Computed values

4H-carborundum, Mg substituting for Si adjacent to As substituting for Si (Mg_Si–As_Si), 4H polytype, charge +1, spin 1, on the hexagonal site of Si and the quasi-cubic site of Si, about Cs symmetry, nucleus: As with 4 C at 1.87 to 1.94 Å, part of the defect, 5.0 Å from the atom with the most spin | DD-PBE0 on HSE06 geometries | arsenic-75 quadrupolar coupling constant CQ: -34.0 MHz | net spin within the atom's Voronoi cell: 0.001 electrons
clean Mo(110) surface, Cl atom (bonded to 3 Mo of the surface; one of 3 alike) of reacted NbCl5 (split into Cl2Nb (on Mo) and 3 × Cl (on Mo)), adsorbed at a surface density of 0.89 × 10¹⁴ per cm² | r2SCAN+rVV10 (remark: other products may be lower) | shortest adsorbate–surface Cl–Mo distance: 2.49 angstrom | d_max(Cl–Mo) to the surface: 2.63 angstrom | z − z(top heavy atom of the adsorbate-free surface): 1.9 angstrom
wet acid-etch step in which aqueous H3O⁺ hydrolyses the Si-O bond of Si(OH)3-OSi(CH3)3 (silylated oxide or low-k film cluster model), explicit solvation by 3 further H2O, 1 mol dm⁻³ etchant, by an associative mechanism | r2SCAN-D4/SMD//B3LYP-D4 (remark: this method missed its lab check; probably too high, as the hydronium must stay beside the bond) | Gibbs free energy of activation ΔG‡ at 25 °C for the greatest climb from the reactants or any previously reached minimum: 85.4 kJ mol⁻¹ | log10 k (Eyring, per bond, k in s⁻¹, 25 °C, 1 M etchant): -2.2
cubic HfN (hafnium(III) nitride) (space group #225), suspended (100)-oriented film, 1.35 nm in thickness,, 6-atomic-layer film with current flowing along [011] at 300 K | DFT-r2SCAN (remark: not checked against measurements) | width-normalised Sharvin conductance GSh/W: 15.7 G₀/nm | ballistic conductance per unit area: 0.899 ×10¹⁵ S/m² | ballistic conductance per area normalized to the bulk value: 0.779 | conductivity ratio σ/σ_bulk assuming equal, constant relaxation times: 0.715
cubic RuAl (ruthenium monoaluminide) (space group #221), K substituting for Ru (K_Ru), Δμi ≤ 0 and vacancy E_f ≥ 0 as the only bounds on the rich limits, no limits from other compounds | RPBE on r2SCAN geometries (remark: not checked against measurements; may not be converged with the cell's size) | K impurity formation energy in the Ru-rich limit, referenced to bulk K: 5.59 eV | K impurity formation energy in the Al-rich limit, referenced to bulk K: 4.32 eV
bare Si(001) slab with the (2×1) reconstruction, band of the bend of SiH bonded to Ge and two Si (2 modes per cell) at the reacting site after the step SiHCl3(g) → SiCl3* + H* (at the two atoms of one dimer (bare Si and bare Ge)), cell covering 2.4 square nanometres | rev-vdW-DF2 (remark: not checked against measurements; the product may have lower forms) | infrared intensity I⊥ (per cell, field perpendicular to the surface plane): 0.2 km/mol
amorphous InGaO_x (In/Ga = 2/1), O atom (bonded to 1 In and 2 Ga; to 2 In and 1 Ga without the defect; 3.50 Å from the defect) at interstitial H (charge -1; as a hydroxyl; nearest metals In at 2.6 Å, In at 2.6 Å, Ga at 2.8 Å, Ga at 2.9 Å and In at 2.9 Å) | DFT-r2SCAN (remark: such values missed their lab check; a learned potential made the glass; it may ionize in a larger cell; metals trap two of the electrons, and in HSE06 such forms are almost never as stable as charge +1; includes a lasting rearrangement of the glass) | NQCC C_Q for ¹⁷O: 4.75 MHz | EFG asymmetry parameter η: 0.49
PSG with a 1:8 P:Si atomic ratio (modeled as Si32P4O74), reaction Si-O + H2S → Si-SH + H-O of one molecule with one Si-O bond, reacted configuration for one typical 1.62 Å bond, starting first shell of attacked Si: 4 O, of departing O: 2 Si, starting angle at O 141° | r2SCAN+rVV10 (remark: the glass is a bond-switching model; other bonds change too) | leaving-group distance d(Si–O_lg) at the attacked Si: 3.63 angstrom | Si–S distance (attacked atom to the molecule's S): 2.21 angstrom | S(molecule)–H(transferred) distance: 4.02 angstrom | O···H distance (leaving atom to transferred atom): 0.97 angstrom
Si-Si bond of the silicon cluster model SiH3-SiH3 undergoing oxidation by HO2⁻ in aqueous solution, with 6 extra water molecules treated explicitly, 1 mol L⁻¹ etchant, oxidation via a multistep mechanism | ωB97M-V/SMD//B3LYP-D4 (remark: this method missed its lab check) | Gibbs free energy of activation ΔG‡ at 25 °C for the greatest climb from the reactants or any previously reached minimum: 63.7 kJ mol⁻¹ | log10 k (Eyring, per bond, k in s⁻¹, 25 °C, 1 M etchant): 1.6 | log k2 (Eyring, per bond, k2 in M⁻¹ s⁻¹, 25 °C, infinite dilution): 1.6
amorphous Zr2Al2O7 network, reaction Zr-O + H2 → Zr-H + H-O of one molecule with one Zr-O bond, one representative bond of length 2.21 Å between the attacked Zr (bound to 7 O) and the departing O (bound to 2 Al and 1 Zr, at 97° and 139° to the bond) | PBE0-D3(BJ) on r2SCAN+rVV10 geometries (remark: a learned potential made the glass; the attacked bond doesn't fully break; a higher saddle may lie on the way) | calculated Eg (Γ point, TS): 5.58 eV
Cu(111) clean surface, reaction Cl* + SiH3* → SiH3Cl (ligand's removal by a reducing agent's fragment; following SiH3Cl → SiH3* + Cl*; the grafted Si is bonded to three Cu of the surface), cell cross-section 0.88 nm² parallel to the surface | rev-vdW-DF2//r2SCAN+rVV10 (remark: not checked against measurements) | reaction energy to the separated products: 0.84 eV | ΔEr to the adsorbed product state, prior to desorption: 0.54 eV | E_des of the gaseous product: 0.30 eV
hydroxylated m-ZrO2(001) with 7.5 bridging OH/nm², band of the bend of OH bonded to two Zr (the 3rd highest in wavenumber of 3 such; 2 modes per cell) at the reacting site before the step O-H* + HfCl4 → O-HfCl3* + HCl, cell covering 1.1 square nanometres | r2SCAN+rVV10 (remark: not checked against measurements; less sure, as it couples to atoms that were held) | infrared intensity I⊥ (per cell, field perpendicular to the surface plane): 53 km/mol
hydroxylated monoclinic HfO2(001) with 7.6 bridging OH per nm², ordered monolayer of the silanetriol C10H7F17O3Si (O-H* + R-Si(OH)3 → O-Si(OH)2R* + H2O, R = 1H,1H,2H,2H-perfluorodecyl), 2.53 molecules per square nanometre, with 2 in the computational cell | rev-vdW-DF2 (remark: this kind of calculation missed its lab check; such changes were mostly too negative; the silanes aren't cross-linked) | surface-dipole contribution to the work function change on coating (vacuum-level step, no band bending): 0.41 eV
(110)-oriented GaP with a clean surface, etch step *GaF2 + HF(g) → *GaF2-F + H (on 1 P), where F is shared with Ga (HF splitting its H-F bond; once the site has reacted with 2 HF), simulation cell with a 1.25 nm² cross-section parallel to the surface | r2SCAN+rVV10 (remark: not checked against measurements; a barrierless path may exist) | Ea from an intermediate: 0.54 eV | ETS − E_separated reactants: -0.78 eV | Ea,reverse relative to an intermediate: 0.65 eV
H_i near the SiO2/Si0.5Ge0.5(001) interface, Si0.5Ge0.5 coherently strained to Si, 5.4 Å into the amorphous SiO2 from interface 1, bonded to 1 O at charge +1, bonded to 1 Si at charge -1, Fermi level at the VBM of Si0.5Ge0.5, against H2 molecules | HISS (remark: one site in one model; its depth differs with its charge; not checked against measurements) | ΔHf (q = +1): 1.21 eV | ΔHf (q = -1): 2.45 eV
low quartz (silicon(IV) oxide), Li in an interstitial position adjacent to Mg substituting for Si (Li_i–Mg_Si), charge +1, spin 1, about C2 symmetry, nucleus: Si with 4 O at 1.59 to 1.68 Å, 1.68 Å from the atom with the most spin, mean of 2 alike | PBEsol on HSE06 geometries (remark: the ground state is unsure; the isotropic part lacks core polarization) | ²⁹Si isotropic hyperfine coupling constant: 14.8 MHz | b(²⁹Si) (A∥ = a + 2b): -0.29 MHz
aqueous conversion of [Ce(SO4)(H2O)7]²⁺ (tricapped trigonal prismatic, singlet, ligand bound by 2 sulfuryl O) to [Ce(SO4)(H2O)6]²⁺ (dodecahedral, singlet, ligand bound by 2 sulfuryl O), balanced by liquid water; ligand, in any protonation state: sulfate | ωB97M-V/SMD//B3LYP-D4 with no outer waters (remark: not checked against measurements) | change in standard Gibbs free energy at 25 °C: 8.6 kJ mol⁻¹
hydroxylated hexagonal La2O3(0001), with 10.0 OH per nm², N atom (in C6H6N; bonded to H and C, and to 2 La of the surface) of the adsorbed product of the step OH* + aniline → NHPh* + H2O, coverage 0.83 per nm² | r2SCAN ΔSCF on r2SCAN+rVV10 geometries (remark: its lab check passed, but had no case like this; one of several forms of this termination; the surface is metastable, as it has a lower form; the product may have lower forms; a little less sure, as it converged slowly) | N 1s binding energy (referenced to the vacuum level of the adsorbate-free surface, calibrated to one measured line): 400.78 eV
GaN (gallium mononitride), Si substituting for Ga adjacent to Mn substituting for Ga (Si_Ga–Mn_Ga), charge 0, spin 5/2, about Cs symmetry, nucleus: Ga with 4 N at 1.91 to 1.97 Å, 3.19 Å from the atom with the most spin, mean of 2 alike | DFT-HSE06 (remark: the isotropic part lacks core polarization) | principal value of A(⁶⁹Ga) closest to zero: 6.84 MHz | gallium-69 hyperfine parameter along the principal axis of second-strongest coupling: 7.55 MHz | largest-magnitude principal value of the ⁶⁹Ga hyperfine tensor: 9.08 MHz
gaseous InCl(OH), name: chloro(hydroxo)indium | G0W0@ωB97X-D3(BJ)//ωB97X-D3(BJ) (remark: not checked against measurements) | binding energy of occupied level 7 counted down from the HOMO, degenerate levels counted once: 13.8 eV | binding energy of occupied level 8 counted down from the HOMO, degenerate levels counted once: 16.1 eV | binding energy of occupied level 9 counted down from the HOMO, degenerate levels counted once: 24.0 eV | binding energy of occupied level 10 counted down from the HOMO, degenerate levels counted once: 25.4 eV | binding energy of occupied level 11 counted down from the HOMO, degenerate levels counted once: 25.5 eV | binding energy of occupied level 12 counted down from the HOMO, degenerate levels counted once: 25.6 eV
fluorinated (1-102) surface of α-Al2O3, with terminal and bridging F at 8.2 and 8.2 nm⁻² respectively, etch step *AlF + *O + HF(g) + H2O(g) → *AlF-F + *O-H + H2O(g), where F is shared with Al (HF splitting its H-F bond over AlF and O, with H2O as the proton's relay), at a site with one Al that starts bonded to O at 1.83, O at 1.85, O at 1.88, O at 1.94, O at 2.00 and F at 1.93 Å, 1.22 nm² cell | RPBE//r2SCAN+rVV10 (remark: not checked against measurements; other bonds change too; the surface is metastable, as it has a lower form) | reaction energy from separated reactants to separated products: 0.80 eV | net energy change from separated reactants to separated products at the best site located: -0.23 eV
hafnon (hafnium(IV) silicate), diffusion of O-site C via O vacancies, path: the lowest for long-range travel along one line, charge -2 | DD-r2SCAN (remark: a rival form or path lies close; not checked against measurements) | migration volume (positive if pressure raises the barrier): 7.5 Å3 | rate of change of the diffusion barrier with equibiaxial tensile strain in the (001) plane: -66 meV/% | min. dE_m/dε over orientations (uniaxial stress ∥ [100], tensile ε > 0): -51 meV/% | highest change in migration barrier per unit tensile strain over all orientations, uniaxial stress along [100]: -12 meV/%
reaction Co(iPr-dad)2* → Co(CH3CH(CH3)NCHCNCH(CH3)CH3)(iPr-dad)* + H* on Co/Si-terminated CoSi2(110), iPr-dad: 1,4-diisopropyl-1,4-diazabutadiene | harmonic transition-state theory on optB88-vdW//rev-vdW-DF2 (remark: the same calculation in rev-vdW-DF2 missed its lab check on barriers) | decadic logarithm of the forward rate coefficient in s⁻¹ at 200 °C: 5.4 | decadic logarithm of the forward rate coefficient in s⁻¹ at 300 °C: 6.5 | decadic logarithm of the forward rate coefficient in s⁻¹ at 400 °C: 7.3 | log10 of the reverse reaction rate per site in s⁻¹ at unit coverages and 300 °C: -8.7 | log10 of the reaction probability per gas-surface collision at 300 °C: 0.0
amorphous form of Ga2O3, O atom (neighbours Ga at 1.82 Å (which has 4 O), Ga at 1.87 Å (4 O), Ga at 2.11 Å (6 O)), pristine structure from quench run 5 | DFT-r2SCAN (remark: not checked against measurements; a learned potential made the glass) | initial-state O 1s binding energy relative to the average for oxygen in the defect-free film: 0.31 eV